Simulation summary

wurtzite AlN doped with 20.8% B on the cation sites, stress-free, one quasi-random Al38B10N48 cell by DFT-PBEsol → static dielectric constant in the c-plane, strain-clamped 9.10, low-frequency dielectric constant for E ∥ c, clamped cell 10.82
wurtzite-type AlN with calcium substituted on 16.7% and zirconium on 16.7% of the cation sites, (0001) film at +2% biaxial strain, one quasi-random Al32Ca8Zr8N48 cell by r2SCAN+rVV10 (remark: not checked against measurements) → static dielectric constant in the c-plane, strain-clamped 10.55, low-frequency dielectric constant for E ∥ c, clamped cell 13.97
wurtzite GaN with Sc on 25% of the cation sites, (0001) film at +1% biaxial strain, one quasi-random Ga36Sc12N48 cell by DFT-PBEsol (remark: not checked against measurements) → static dielectric constant in the c-plane, strain-clamped 11.23, low-frequency dielectric constant for E ∥ c, clamped cell 13.81
wurtzite Al₀.₆₇Sc₀.₃₃N:Mg (18.8% of cation sites) with compensating N vacancies (6.25% of N sites), stress-free, one quasi-random Al23Sc16Mg9N45 cell by DFT (r2SCAN) → static dielectric constant in the c-plane, strain-clamped 9.40, low-frequency dielectric constant for E ∥ c, clamped cell 13.33
wurtzite-type GaN with calcium substituted on 16.7% and silicon on 16.7% of the cation sites, (0001) film at -2% biaxial strain, one quasi-random Ga32Ca8Si8N48 cell by DFT-PBEsol (remark: not checked against measurements) → static dielectric constant in the c-plane, strain-clamped 10.67, low-frequency dielectric constant for E ∥ c, clamped cell 12.50
wurtzite Al₀.₆₇Sc₀.₃₃N in which Si replaces 4.17% of the cations and C replaces 4.17% of the anions, stress-free, one quasi-random Al30Sc16Si2C2N46 cell by DFT (LDA) → static dielectric constant in the c-plane, strain-clamped 10.10, low-frequency dielectric constant for E ∥ c, clamped cell 14.61
wurtzite AlN with Ca on 16.7% of the cation sites and Sn on 16.7% of the cation sites, stress-free, one quasi-random Al32Ca8Sn8N48 cell by DFT-PBEsol → static dielectric constant in the c-plane, strain-clamped 10.17, low-frequency dielectric constant for E ∥ c, clamped cell 11.97
wurtzite-type AlN with zinc substituted on 25% and titanium on 25% of the cation sites, stress-free, one quasi-random Al24Zn12Ti12N48 cell by DFT (r2SCAN) → static dielectric constant in the c-plane, strain-clamped 10.92, low-frequency dielectric constant for E ∥ c, clamped cell 13.25
wurtzite-type AlN with magnesium substituted on 8.33% and vanadium on 4.17% of the cation sites, stress-free, one quasi-random Al42Mg4V2N48 cell by DFT (LDA) → static dielectric constant in the c-plane, strain-clamped 8.82, low-frequency dielectric constant for E ∥ c, clamped cell 10.60
wurtzite Al₀.₇₅Sc₀.₂₅N:Zr with 6.25% cation-site substitution and 2.08% of cation sites vacant for charge compensation, (0001) film at -1% biaxial strain, one quasi-random Al32Sc12Zr3N48 cell by DFT (LDA) (remark: not checked against measurements) → static dielectric constant in the c-plane, strain-clamped 9.94, low-frequency dielectric constant for E ∥ c, clamped cell 15.27
wurtzite Al₀.₆₇Sc₀.₃₃N in which Mg replaces 8.33% of the cations and O replaces 8.33% of the anions, stress-free, one quasi-random Al28Sc16Mg4N44O4 cell by DFT-PBEsol → static dielectric constant in the c-plane, strain-clamped 9.85, low-frequency dielectric constant for E ∥ c, clamped cell 15.42
wurtzite ZnO with Cd on 25% of the cation sites, (0001) film at +2% biaxial strain, one quasi-random Zn36Cd12O48 cell by DFT (LDA) (remark: not checked against measurements; the gap is narrow, which makes responses unsure) → static dielectric constant in the c-plane, strain-clamped 11.47, low-frequency dielectric constant for E ∥ c, clamped cell 12.21
wurtzite GaN:Ti with 12.5% cation-site substitution and 4.17% of cation sites vacant for charge compensation, stress-free, one quasi-random Ga40Ti6N48 cell by DFT-PBEsol (remark: not checked against measurements) → static dielectric constant in the c-plane, strain-clamped 10.93, low-frequency dielectric constant for E ∥ c, clamped cell 12.18
wurtzite-type AlN with calcium substituted on 8.33% and zirconium on 8.33% of the cation sites, (0001) film at -1% biaxial strain, one quasi-random Al40Ca4Zr4N48 cell by DFT (r2SCAN) (remark: not checked against measurements) → static dielectric constant in the c-plane, strain-clamped 8.90, low-frequency dielectric constant for E ∥ c, clamped cell 11.05
wurtzite-structure GaN, (0001) film at +2% biaxial strain by DFT (LDA) (remark: not checked against measurements) → static dielectric constant in the c-plane, strain-clamped 10.36, low-frequency dielectric constant for E ∥ c, clamped cell 10.97
wurtzite-type AlN with beryllium substituted on 4.17% and germanium on 4.17% of the cation sites, stress-free, one quasi-random Al44Be2Ge2N48 cell by hybrid DFT (HSE06) → static dielectric constant in the c-plane, strain-clamped 7.94, low-frequency dielectric constant for E ∥ c, clamped cell 9.34